Simulation summary

| Formula | Symmetry | Functional | DOS at the Fermi level (SOC included) [per eV per atom] |
|---|---|---|---|
| Ti₃TaSn₂ | Cmmm | DFT (r2SCAN) | 0.61 |
| BaMgAuGa2 | Imm2 | DFT (r2SCAN) | 0.45 |